DFT results

KLiI2 in P63/mmc by r²SCAN+rVV10 → magnetic moment 0.00 Bohr magnetons per atom